According to DFT-r2SCAN, CaCrF6 (R-3m) (remark: doubtful: the run may have ended in a false, metastable or unconverged electronic or spin state) has a wavenumber of the lowest-lying optical phonon at the Brillouin zone centre (negative if imaginary) of -761.3 cm^-1. According to DFT-r2SCAN, Sn5Ge4Si3 (P3m1) (remark: without LO-TO splitting) has a highest Γ-point phonon frequency of 368 cm^-1. According to DFT-HSE06, Cu2HgGeTe3Se (Cm) (remark: doubtful: it includes the strain energy of another functional's geometry) has a ΔE_f of -0.25 eV per atom. At the DFT-r2SCAN level, TiTaV2Ge2 (P4mm) shows a wavenumber of the lowest-lying optical phonon at the Brillouin zone centre (negative if imaginary) of 89.33 cm^-1. Experimentally, BP (cubic, F-43m) has a formation enthalpy of -27.6 kcal/mol, or -0.598 eV/atom (298 K). According to DFT (LDA), BP (Fm-3m) has a ΔE_f of 0.56 eV per atom. According to DFT-r2SCAN, BaY2S2Se2 (Cccm) (remark: without LO-TO splitting) has a highest Γ-point phonon frequency of 316 cm^-1. At the evGW0@PBEsol level, Ag2InBS4 (I-4) (with the lattice vectors of Ag2GaBS4) shows a theoretical E_g of 2.21 eV. According to DFT-PBEsol, K2La2SSe3 (P3m1) has an electron effective mass m* of 0.67 mₑ. At the HISS level, Zr3Ti3Ge2As (P-62m) (+2% equibiaxial strain in (0001)) shows an average DOS within approximately ±0.2 eV of the Fermi level of 0.265 states/eV per atom and an average in-plane normal stress (+ tensile, − compressive) of 4.542 GPa. According to DFT-PBEsol, Cd4Zn2Se5Te (P3m1) (at 1 GPa) (remark: without LO-TO splitting) has a highest Γ-point phonon frequency of 221 cm^-1. At the TASK level, Sc2Se2Te (Immm) shows an electron effective mass m* of 0.68 mₑ. According to BEEF-vdW, TaNbWSi6 (P2) has a ΔE_f of -0.41 eV per atom.